Simulation summary

Within HSE06 on r²SCAN geometries, an In atom (bonded to 6 O; to 5 O without the defect; 3.15 Å from the defect) at interstitial H (charge +1; as a hydroxyl; nearest metals Zn at 2.3 Å, Zn at 2.3 Å, Zn at 2.6 Å, Zn at 2.6 Å and In at 2.8 Å) in non-crystalline InGaZnO₄ (remark: such values missed their lab check, which had only other elements; a learned potential made the glass) is found to have a quadrupole coupling C_Q of ¹¹⁵In of -255 MHz.